DFT results

When Ru2GeSi (space group Pmc2_1, #26) is calculated with MACE-MPA-0 (machine-learned potential), the G_VRH is 107.5 GPa, the Young's modulus E in the Hill approximation is 272.4 GPa, the Poisson's ratio (Hill) is 0.266, the longitudinal wave velocity of the polycrystalline aggregate is 6.224 km/s, the shear sound speed (polycrystalline) is 3.513 km/s and the θD from elastic constants is 477.9 K.

We ran PET-MAD-S 1.6 (machine-learned potential) on AlB6N4As3 (space group Cm) (remark: doubtful: it relaxed to a cell whose proportions differ from the given one's by over 8%) and found that its G_VRH is 93.03 GPa, its Young's modulus E in the Hill approximation is 218.6 GPa, its Poisson's ratio (Hill) is 0.175, its longitudinal wave velocity of the polycrystalline aggregate is 7.327 km/s, its shear sound speed (polycrystalline) is 4.599 km/s and its θD from elastic constants is 698.6 K.